Simulation summary

Compound; Space group; Method; one-dimensional r.m.s. amplitude of vibration of tungsten atoms at 0 K [Å]; one-dimensional r.m.s. amplitude of vibration of phosphorus atoms at 0 K [Å]; one-dimensional r.m.s. amplitude of vibration of oxygen atoms at 0 K [Å]
WO(P2O7); C2/m, monoclinic; r2SCAN+rVV10; 0.028; 0.039; 0.060